[r2SCAN] Ca₃IrO₅ (#15) (remark: the magnetic order is undecided): highest magnetic moment on any atom = 0.46 μ_B, magnetic polarization J = 0.03 T, lowest energy among non-FM spin configurations, referenced to FM = 0.0 meV per magnetic atom
[r2SCAN] 6H-perovskite Ba₃BiIr₂O₉: highest magnetic moment on any atom = 0.19 μ_B, magnetic polarization J = 0.00 T, lowest energy among non-FM spin configurations, referenced to FM = -1 meV per magnetic atom